{"formula": "WNbB", "sg": "Cmcm", "case": "(100) slab, slab thickness = 9.7 Å", "xc": "SevenNet-l3i5 (machine-learned potential)", "surface energy σ [J/m^2]": 3.65}
{"formula": "Ag₂CaSrAs₂", "sg": "P3̄m1", "case": "(112̄0) slab, slab thickness = 6.7 Å", "xc": "HISS", "remark": "doubtful: it includes the strain energy of another functional's geometry", "surface energy σ [J/m^2]": 0.90}
{"formula": "Zn₄Rh₂Mg₃", "sg": "C2/m", "case": "(100) slab, slab thickness = 4.2 Å", "xc": "DFT-PBEsol", "surface energy σ [J/m^2]": 1.58}
{"formula": "Bi₂In₄Ba", "sg": "P4₂/mnm", "case": "(001) slab, slab thickness = 8.0 Å", "xc": "DFT-PBEsol", "surface energy σ [J/m^2]": 0.34}
{"formula": "MnMg₃O₄", "sg": "I4/mmm", "case": "(100) slab, slab thickness = 6.4 Å", "xc": "rigid-ion Morse (force field)", "remark": "not the ground state", "surface energy σ [J/m^2]": 1.05}
{"formula": "TlHBr₂", "sg": "I4/mcm", "case": "(100) slab, slab thickness = 7.3 Å", "xc": "hybrid DFT (HSE06)", "remark": "doubtful: the reference from which the result counts may be unsound", "surface energy σ [J/m^2]": 0.01}
{"formula": "MoTa₃", "sg": "P2₁/m", "case": "(100) slab, slab thickness = 10.6 Å", "xc": "EAM (force field)", "surface energy σ [J/m^2]": 2.36}
{"formula": "Fe₃Mn", "sg": "I4/mmm", "case": "(100) slab, slab thickness = 6.9 Å", "xc": "BEEF-vdW", "remark": "doubtful: it includes the strain energy of another functional's geometry", "surface energy σ [J/m^2]": 2.84}
{"formula": "strontium sulfite", "sg": "P2₁/m", "case": "(010) slab, slab thickness = 5.3 Å", "xc": "DFT-PBEsol", "surface energy σ [J/m^2]": 0.53}
{"formula": "TaTi₂Sb", "sg": "P4/mmm", "case": "(110) slab, slab thickness = 9.7 Å", "xc": "DFT (r2SCAN)", "surface energy σ [J/m^2]": 1.50}
{"formula": "Ga₃In₂NiY₃", "sg": "P6̄2m", "case": "(101̄0) slab, slab thickness = 18.4 Å", "xc": "r2SCAN+rVV10", "surface energy σ [J/m^2]": 1.15}
{"formula": "Ni₂ZrCaSb₂", "sg": "R3m", "case": "(112̄0) slab, slab thickness = 6.5 Å", "xc": "DFT-PBEsol", "surface energy σ [J/m^2]": 1.41}
{"formula": "MnTiSb", "sg": "P4/nmm", "case": "(100) slab, slab thickness = 4.1 Å", "xc": "BLYP", "remark": "doubtful: it includes the strain energy of another functional's geometry", "surface energy σ [J/m^2]": 0.96}
{"formula": "IrRhPd", "sg": "P-3m1", "case": "(10-11) surface, 9.2 Å film", "xc": "PET-OMat-S (machine-learned potential)", "surface energy σ [J/m^2]": 1.95}
{"formula": "AuSnInSe3", "sg": "Cmcm", "case": "(110) surface, 11.5 Å film", "xc": "hybrid DFT (HSE06)", "surface energy σ [J/m^2]": 0.27}
{"formula": "PtCo", "sg": "P4/nmm", "case": "(001) slab, slab thickness = 7.2 Å", "xc": "MEAM (force field)", "surface energy σ [J/m^2]": 2.23}